Simulation summary

Task: estimate the r2SCAN result for the gold cobalt sulfide AuCoS$_{2}$ (C2/c).
Answer: computed E$_{gap}$ 0.16 eV

Q: What does HSE06 give for Ga$_{2}$B$_{2}$N$_{3}$As (R3m)?
A: The computed E$_{gap}$ is 0.57 eV.

Task: estimate the HSE06 result for MgMoN2 (P63/mmc) (+0.5% uniaxial strain along [11-20]).
Answer: computed E$_{gap}$ 1.20 eV

Q: What does HSE06 give for Sc$_{4}$PdPt$_{2}$Ga intermetallic (R$\bar{3}$m) (uniaxial strain ε = -1.5% along [0001])?
A: The computed E$_{gap}$ is 0.00 eV.

Task: estimate the HSE06+D3 result for Mo$_{2}$WSe$_{4}$Te$_{2}$ (P3m1) (uniaxial strain ε = +3.6% along [11$\bar{2}$0]).
Answer: computed E$_{gap}$ 0.67 eV

Q: What does PBEsol+DMFT give for Sc$_{6}$CrIr$_{5}$ intermetallic (Immm) (1.5 GPa)?
A: The computed E$_{gap}$ is 0.00 eV.

Task: estimate the HSE06 result for BeHg$_{5}$S$_{3}$Se$_{3}$ (P3m1).
Answer: computed E$_{gap}$ 0.23 eV

Q: What does PBEsol+DMFT give for the potassium magnesium cobalt hydride K$_{2}$MgCoH$_{6}$ (P$\bar{3}$m1) (7.5 GPa)?
A: The computed E$_{gap}$ is 0.00 eV.